Calculated properties

pristine W(110), surface W atom (bonded to 10 W, and to O of the adsorbate; 0.1 Å above the adsorbate-free surface's top heavy atom; one of 2 alike) beside intact adsorbed tricarbonyl(2,3-dimethylbutadiene)ruthenium, θ = 0.88 nm⁻² by r2SCAN ΔSCF on r2SCAN+rVV10 geometries (remark: its lab check passed, but had no case like this; at best metastable, as a reacted form is lower) -> W 4f7/2 binding energy (referenced to the Fermi level, calibrated to one measured line) 31.35 eV, ΔBE(W 4f7/2) vs. the substrate peak -0.04 eV, W 4f7/2 initial-state shift vs. the substrate line 0.14 eV, screening component of the substrate-referenced tungsten 4f7/2 binding-energy shift -0.18 eV
W(110)/m-HfO2(010)/W(110) (+5.6 O/nm²), W atom (bonded to 1 Cl at 2.58 Å and 10 W at 2.59 to 3.21 Å; bonded to the added Cl; in the electrode's outer plane) at Cl on O's site (2.1 Å into the monoclinic HfO2(010) from the electrode's outer plane) in a stack by r2SCAN ΔSCF (remark: atoms' shifts narrowly missed their lab check; one small model of the interface; includes a wider rearrangement of the stack; atoms move off their sites) -> W 4f7/2 binding energy relative to the Fermi level, calibrated to one measured line 30.73 eV, W 4f core-electron binding energy (CEBE) minus its mean inside the electrode without the defect -0.36 eV
Ru(0001) slab with an ordered (2×2) overlayer of O adatoms in threefold hcp positions (¼ monolayer), W atom (in C5O5W; bonded to 5 C, and to 3 Ru of the surface) of reacted W(CO)6 (split into C5O5W (on Ru) and CO (on Ru)), θ = 0.99 nm⁻² by RPBE ΔSCF on r2SCAN+rVV10 geometries (remark: its lab check passed, but had no case like this; its calibration, in a metal, may not carry over; other products may be lower; less sure for a transition metal in a compound) -> W 4f7/2 binding energy (referenced to the Fermi level, calibrated to one measured line) 31.08 eV
orthorhombic Hf0.5Zr0.5O2 capacitor with W(001) electrodes, W atom (bonded to 8 W at 2.55 to 3.27 Å and 2 Hf at 2.80 to 3.18 Å; in the electrode's outer plane that the polarization points towards) in a stack by r2SCAN ΔSCF (remark: atoms' shifts narrowly missed their lab check; one small model of the interface) -> W 4f7/2 binding energy relative to the Fermi level, calibrated to one measured line 30.57 eV, W 4f binding energy shift relative to the average peak position in the electrode interior -0.40 eV